Crystal  Symmetry  System  Functional  Remark  EA [eV]
WMoTe₄ (tungsten molybdenum telluride)  No. 8  ultrathin sheet, 4L  HSE06  doubtful  3.82
Al2PAs  R3m  (11-20) surface, 3.9 Å film  r2SCAN  -  3.66